Computed values

| compound | system | method | remark | isotropic part of the ¹¹⁵In hyperfine tensor [MHz] | principal ¹¹⁵In hyperfine coupling constant of least magnitude [MHz] | principal ¹¹⁵In hyperfine coupling constant of intermediate magnitude [MHz] | ¹¹⁵In HFCC (largest-magnitude principal component) [MHz] |
|---|---|---|---|---|---|---|---|
| InGaZnO4 in a low-density amorphous state at 5.53 g/cm³ | In atom (neighbours O at 2.05, 2.08 and 2.11 Å; H at 2.17 Å; nearest metal Zn at 2.68 Å; 1.96 Å from the defect) with the most spin in its sphere at an O vacancy holding one H (charge 0; as H on metal; the missing O was bonded to 2 In, 1 Ga and 1 Zn; nearest metals Ga at 1.8 Å, In at 2.0 Å, In at 2.5 Å, Zn at 2.6 Å and In at 3.2 Å) | DFT-r2SCAN | not checked against measurements; a learned potential made the glass; this method's Ga and In couplings were 30 to 70% too small in two measured radicals; the isotropic part lacks core polarization; this form is never the stable one in HSE06 | 4265 | 4166 | 4171 | 4457 |